Calculated properties

| Crystal | Symmetry | Theory | Result |
|---|---|---|---|
| AgCo3Pd2Se8 | R3m | DFT (r2SCAN) | plasma frequency 2.56 eV; Fermi-surface rms average of v_F 3.19 ×10⁵ m/s; product of electrical resistivity ρ and carrier mean free path λ 25.2 ×10⁻¹⁶ Ω m²; smallest intraband plasma frequency 2.40 eV; ħω_p (max) 2.86 eV; product of resistivity and electron mean free path along the most favourable axis 22.6 ×10⁻¹⁶ Ω m² |
| V-Ru-Ir compound V₅Ru₄Ir | P4/mmm, #123 | DFT (r2SCAN) | plasma frequency 4.33 eV; Fermi-surface rms average of v_F 3.30 ×10⁵ m/s; product of electrical resistivity ρ and carrier mean free path λ 9.65 ×10⁻¹⁶ Ω m²; smallest intraband plasma frequency 2.67 eV; ħω_p (max) 4.95 eV; product of resistivity and electron mean free path along the most favourable axis 7.42 ×10⁻¹⁶ Ω m² |
| Sc-Rh-Pd-Ag compound Sc₄RhPd₂Ag | R-3m, #166 | DFT (r2SCAN) | plasma frequency 5.11 eV; Fermi-surface rms average of v_F 5.80 ×10⁵ m/s; product of electrical resistivity ρ and carrier mean free path λ 11.5 ×10⁻¹⁶ Ω m²; smallest intraband plasma frequency 4.98 eV; ħω_p (max) 5.17 eV; product of resistivity and electron mean free path along the most favourable axis 11.3 ×10⁻¹⁶ Ω m² |
| Y-Mn-Al compound YMnAl₂ | Cmcm, #63 | DFT (r2SCAN) | plasma frequency 3.62 eV; Fermi-surface rms average of v_F 4.35 ×10⁵ m/s; product of electrical resistivity ρ and carrier mean free path λ 17.8 ×10⁻¹⁶ Ω m²; smallest intraband plasma frequency 3.28 eV; ħω_p (max) 4.02 eV; product of resistivity and electron mean free path along the most favourable axis 13.2 ×10⁻¹⁶ Ω m² |
| Sc5Mg2Pt2In | P4/mbm | DFT (r2SCAN) | plasma frequency 2.68 eV; Fermi-surface rms average of v_F 2.95 ×10⁵ m/s; product of electrical resistivity ρ and carrier mean free path λ 23.0 ×10⁻¹⁶ Ω m²; smallest intraband plasma frequency 2.03 eV; ħω_p (max) 3.65 eV; product of resistivity and electron mean free path along the most favourable axis 14.9 ×10⁻¹⁶ Ω m² |
| Mg-In-Sn compound Mg₆InSn₂ | Immm, #71 | DFT (r2SCAN) | plasma frequency 7.61 eV; Fermi-surface rms average of v_F 11.0 ×10⁵ m/s; product of electrical resistivity ρ and carrier mean free path λ 10.2 ×10⁻¹⁶ Ω m²; smallest intraband plasma frequency 6.48 eV; ħω_p (max) 8.31 eV; product of resistivity and electron mean free path along the most favourable axis 8.83 ×10⁻¹⁶ Ω m² |
| bismuth chromium titanium oxide BiCr₂TiO₈ | Cmmm, #65 | r²SCAN+U | plasma frequency 1.00 eV; Fermi-surface rms average of v_F 1.55 ×10⁵ m/s; product of electrical resistivity ρ and carrier mean free path λ 83.5 ×10⁻¹⁶ Ω m²; smallest intraband plasma frequency 0.47 eV; ħω_p (max) 1.38 eV; product of resistivity and electron mean free path along the most favourable axis 45.5 ×10⁻¹⁶ Ω m² |
| L21 InZrAu₂ | - | DFT (r2SCAN) | plasma frequency 5.35 eV; Fermi-surface rms average of v_F 8.47 ×10⁵ m/s; product of electrical resistivity ρ and carrier mean free path λ 14.6 ×10⁻¹⁶ Ω m² |
| Mn-Fe compound Mn₃Fe₅ | Cmmm, #65 | DFT (r2SCAN) | plasma frequency 3.62 eV; Fermi-surface rms average of v_F 3.13 ×10⁵ m/s; product of electrical resistivity ρ and carrier mean free path λ 12.9 ×10⁻¹⁶ Ω m²; smallest intraband plasma frequency 3.15 eV; ħω_p (max) 4.25 eV; product of resistivity and electron mean free path along the most favourable axis 9.06 ×10⁻¹⁶ Ω m² |
| Zr3GaO | Cmcm | DFT (r2SCAN) | plasma frequency 3.35 eV; Fermi-surface rms average of v_F 3.86 ×10⁵ m/s; product of electrical resistivity ρ and carrier mean free path λ 18.1 ×10⁻¹⁶ Ω m²; smallest intraband plasma frequency 1.83 eV; ħω_p (max) 4.75 eV; product of resistivity and electron mean free path along the most favourable axis 9.52 ×10⁻¹⁶ Ω m² |
| silver manganese sulfide AgMnS₂ | Cm, #8 | DFT (r2SCAN) | plasma frequency 2.10 eV; Fermi-surface rms average of v_F 3.57 ×10⁵ m/s; product of electrical resistivity ρ and carrier mean free path λ 42.3 ×10⁻¹⁶ Ω m²; smallest intraband plasma frequency 1.50 eV; ħω_p (max) 2.55 eV; product of resistivity and electron mean free path along the most favourable axis 30.1 ×10⁻¹⁶ Ω m² |
| Ir-Cu-Ga compound Ir₂CuGa₂ | P4/mbm, #127 | DFT (r2SCAN) | plasma frequency 4.34 eV; Fermi-surface rms average of v_F 6.00 ×10⁵ m/s; product of electrical resistivity ρ and carrier mean free path λ 16.7 ×10⁻¹⁶ Ω m²; smallest intraband plasma frequency 4.21 eV; ħω_p (max) 4.40 eV; product of resistivity and electron mean free path along the most favourable axis 16.5 ×10⁻¹⁶ Ω m² |
| SrAl | Pmmn | DFT (r2SCAN) | plasma frequency 1.68 eV; Fermi-surface rms average of v_F 2.78 ×10⁵ m/s; product of electrical resistivity ρ and carrier mean free path λ 52.3 ×10⁻¹⁶ Ω m²; smallest intraband plasma frequency 1.37 eV; ħω_p (max) 2.09 eV; product of resistivity and electron mean free path along the most favourable axis 35.1 ×10⁻¹⁶ Ω m² |
| SrAg9Zn2 | I41/amd | DFT (r2SCAN) | plasma frequency 4.41 eV; Fermi-surface rms average of v_F 7.38 ×10⁵ m/s; product of electrical resistivity ρ and carrier mean free path λ 20.2 ×10⁻¹⁶ Ω m²; smallest intraband plasma frequency 4.16 eV; ħω_p (max) 4.88 eV; product of resistivity and electron mean free path along the most favourable axis 17.3 ×10⁻¹⁶ Ω m² |
| magnesium rhodium antimonide Mg₂Rh₃Sb₂ | R3m, #160 | DFT (r2SCAN) | plasma frequency 3.81 eV; Fermi-surface rms average of v_F 7.18 ×10⁵ m/s; product of electrical resistivity ρ and carrier mean free path λ 24.8 ×10⁻¹⁶ Ω m²; smallest intraband plasma frequency 2.58 eV; ħω_p (max) 4.29 eV; product of resistivity and electron mean free path along the most favourable axis 19.6 ×10⁻¹⁶ Ω m² |
| hafnium gold boride Hf₂AuB₂ | Cmmm, #65 | DFT (r2SCAN) | plasma frequency 5.60 eV; Fermi-surface rms average of v_F 6.74 ×10⁵ m/s; product of electrical resistivity ρ and carrier mean free path λ 11.0 ×10⁻¹⁶ Ω m²; smallest intraband plasma frequency 4.88 eV; ħω_p (max) 5.95 eV; product of resistivity and electron mean free path along the most favourable axis 9.82 ×10⁻¹⁶ Ω m² |
| zirconium gallium antimonide Zr₅Ga₂Sb₂ | Cmce, #64 | DFT (r2SCAN) | plasma frequency 2.24 eV; Fermi-surface rms average of v_F 2.44 ×10⁵ m/s; product of electrical resistivity ρ and carrier mean free path λ 25.4 ×10⁻¹⁶ Ω m²; smallest intraband plasma frequency 2.13 eV; ħω_p (max) 2.42 eV; product of resistivity and electron mean free path along the most favourable axis 22.1 ×10⁻¹⁶ Ω m² |
| Ce-Ni-Cd compound CeNi₄Cd | F-43m, #216 | DFT (r2SCAN) | plasma frequency 1.48 eV; Fermi-surface rms average of v_F 1.93 ×10⁵ m/s; product of electrical resistivity ρ and carrier mean free path λ 45.7 ×10⁻¹⁶ Ω m²; current spin polarisation P -26 % |
| Y-Mg-Pt-Ga compound YMgPt₂Ga₂ | P-3m1, #164 | DFT (r2SCAN) | plasma frequency 6.01 eV; Fermi-surface rms average of v_F 7.57 ×10⁵ m/s; product of electrical resistivity ρ and carrier mean free path λ 10.7 ×10⁻¹⁶ Ω m²; smallest intraband plasma frequency 5.45 eV; ħω_p (max) 6.28 eV; product of resistivity and electron mean free path along the most favourable axis 10.4 ×10⁻¹⁶ Ω m² |
| Cs3Hg2CdBr9 | P-3m1 | r²SCAN+rVV10 | plasma frequency 0.62 eV; Fermi-surface rms average of v_F 3.23 ×10⁵ m/s; product of electrical resistivity ρ and carrier mean free path λ 569 ×10⁻¹⁶ Ω m²; smallest intraband plasma frequency 0.61 eV; ħω_p (max) 0.62 eV; product of resistivity and electron mean free path along the most favourable axis 563 ×10⁻¹⁶ Ω m² |
| Ti-Ir-Pd compound TiIrPd | Cmcm, #63 | DFT (r2SCAN) | plasma frequency 4.16 eV; Fermi-surface rms average of v_F 3.79 ×10⁵ m/s; product of electrical resistivity ρ and carrier mean free path λ 12.0 ×10⁻¹⁶ Ω m²; smallest intraband plasma frequency 3.99 eV; ħω_p (max) 4.47 eV; product of resistivity and electron mean free path along the most favourable axis 11.3 ×10⁻¹⁶ Ω m² |
| Ti-Al-Bi compound Ti₆AlBi₂ | P-62m, #189 | DFT (r2SCAN) | plasma frequency 1.24 eV; Fermi-surface rms average of v_F 2.17 ×10⁵ m/s; product of electrical resistivity ρ and carrier mean free path λ 70.7 ×10⁻¹⁶ Ω m²; smallest intraband plasma frequency 0.76 eV; ħω_p (max) 1.85 eV; product of resistivity and electron mean free path along the most favourable axis 30.0 ×10⁻¹⁶ Ω m² |
| Rh₂GdB₂C | I4/mmm, #139 | DFT (r2SCAN) | plasma frequency 4.58 eV; Fermi-surface rms average of v_F 5.32 ×10⁵ m/s; product of electrical resistivity ρ and carrier mean free path λ 14.0 ×10⁻¹⁶ Ω m²; smallest intraband plasma frequency 4.12 eV; ħω_p (max) 4.79 eV; product of resistivity and electron mean free path along the most favourable axis 13.0 ×10⁻¹⁶ Ω m² |
| Mg-Mn-Ni compound MgMnNi₄ | F-43m, #216 | DFT (r2SCAN) | plasma frequency 4.45 eV; Fermi-surface rms average of v_F 3.47 ×10⁵ m/s; product of electrical resistivity ρ and carrier mean free path λ 11.9 ×10⁻¹⁶ Ω m²; current spin polarisation P 65 % |
| Ti2CO | I41/amd | DFT (r2SCAN) | plasma frequency 5.74 eV; Fermi-surface rms average of v_F 5.80 ×10⁵ m/s; product of electrical resistivity ρ and carrier mean free path λ 8.90 ×10⁻¹⁶ Ω m²; smallest intraband plasma frequency 2.68 eV; ħω_p (max) 6.77 eV; product of resistivity and electron mean free path along the most favourable axis 6.44 ×10⁻¹⁶ Ω m² |
| Cr-Co-Ni compound CrCoNi₂ | I-4m2, #119 | DFT (r2SCAN) | plasma frequency 4.61 eV; Fermi-surface rms average of v_F 3.09 ×10⁵ m/s; product of electrical resistivity ρ and carrier mean free path λ 8.07 ×10⁻¹⁶ Ω m²; smallest intraband plasma frequency 4.26 eV; ħω_p (max) 4.77 eV; product of resistivity and electron mean free path along the most favourable axis 7.21 ×10⁻¹⁶ Ω m² |
| Ce-Mn-Bi compound Ce₃MnBi₅ | P6₃/mcm, #193 | r²SCAN+rVV10 | plasma frequency 3.03 eV; Fermi-surface rms average of v_F 4.14 ×10⁵ m/s; product of electrical resistivity ρ and carrier mean free path λ 29.0 ×10⁻¹⁶ Ω m²; smallest intraband plasma frequency 2.11 eV; ħω_p (max) 4.32 eV; product of resistivity and electron mean free path along the most favourable axis 17.1 ×10⁻¹⁶ Ω m² |
| Ca2LaIr9 | R-3m | DFT (r2SCAN) | plasma frequency 2.74 eV; Fermi-surface rms average of v_F 2.35 ×10⁵ m/s; product of electrical resistivity ρ and carrier mean free path λ 17.5 ×10⁻¹⁶ Ω m²; smallest intraband plasma frequency 2.31 eV; ħω_p (max) 2.94 eV; product of resistivity and electron mean free path along the most favourable axis 16.1 ×10⁻¹⁶ Ω m² |
| Mn-Au-Zn compound Mn₂Au₄Zn₃ | C2/m, #12 | DFT (r2SCAN) | plasma frequency 4.96 eV; Fermi-surface rms average of v_F 6.17 ×10⁵ m/s; product of electrical resistivity ρ and carrier mean free path λ 13.8 ×10⁻¹⁶ Ω m²; smallest intraband plasma frequency 4.41 eV; ħω_p (max) 5.21 eV; product of resistivity and electron mean free path along the most favourable axis 12.5 ×10⁻¹⁶ Ω m² |
| hafnium tantalum silicide Hf₂TaSi₂ | P4/mbm, #127 | DFT (r2SCAN) | plasma frequency 3.72 eV; Fermi-surface rms average of v_F 5.45 ×10⁵ m/s; product of electrical resistivity ρ and carrier mean free path λ 19.9 ×10⁻¹⁶ Ω m²; smallest intraband plasma frequency 3.54 eV; ħω_p (max) 3.81 eV; product of resistivity and electron mean free path along the most favourable axis 19.4 ×10⁻¹⁶ Ω m² |
| manganese palladium platinum arsenide MnPd₄PtAs | P4/mmm, #123 | DFT (r2SCAN) | plasma frequency 4.67 eV; Fermi-surface rms average of v_F 7.14 ×10⁵ m/s; product of electrical resistivity ρ and carrier mean free path λ 16.8 ×10⁻¹⁶ Ω m²; smallest intraband plasma frequency 4.42 eV; ħω_p (max) 5.15 eV; product of resistivity and electron mean free path along the most favourable axis 13.7 ×10⁻¹⁶ Ω m² |
| Yb-Zn compound YbZn₁₁ | I4₁/amd, #141 | DFT (r2SCAN) | plasma frequency 3.89 eV; Fermi-surface rms average of v_F 6.64 ×10⁵ m/s; product of electrical resistivity ρ and carrier mean free path λ 23.5 ×10⁻¹⁶ Ω m²; smallest intraband plasma frequency 3.47 eV; ħω_p (max) 4.08 eV; product of resistivity and electron mean free path along the most favourable axis 21.7 ×10⁻¹⁶ Ω m² |